First-principles data

Q: What does r²SCAN on r²SCAN+rVV10 geometries give for a Cl atom (bonded to B, and to Hf of the surface; accepting an H bond from N) of intact adsorbed BCl3 on aminated (001) surface of monoclinic HfO₂ with 3.8 bridging NH₂ and 3.8 bridging OH groups per nm² (coverage 0.95 per nm²) (remark: the surface is metastable, as it has a lower form)?
A: The Cl Bader charge (ground state) is -0.69 e, the Bader charge of Cl with the core hole (hole charge included) is 0.03 e and the extra electrons in the adsorbate's Bader volumes with the core hole relative to the ground state (overestimate of charge transfer) is 0.17.

Task: estimate the r²SCAN on r²SCAN+rVV10 geometries result for a Cl atom (in BCl2; bonded to B; accepting an H bond from O; one of 2 alike) of the adsorbed product of the step O-H* + BCl3 → O-BCl2* + HCl on hydroxylated wurtzite ZnO(101̄0), with 3.0 terminal OH, 3.0 bridging OH and 3.0 H₂O per nm² of surface (coverage 0.75 per nm²) (remark: the product may have lower forms).
Answer: Cl Bader charge (ground state) -0.73 e, Bader charge of Cl with the core hole (hole charge included) 0.02 e, extra electrons in the adsorbate's Bader volumes with the core hole relative to the ground state (overestimate of charge transfer) 0.20 and difference between the highest and lowest initial-state Cl 2p3/2 shifts of like atoms 0.07 eV

Task: estimate the r²SCAN result for lanthanum at the zirconium position complexed with chlorine at the oxygen position in monoclinic zirconium oxide (No. 14) (charge +2, on the O site with 3 Zr at 2.05 to 2.16 Å, atom: Cl with 2 O at 1.81 to 2.05 Å, 3 Zr at 2.51 to 3.23 Å and 1 La at 2.85 Å, part of the defect).
Answer: net Bader charge on Cl in the ground state 0.01 e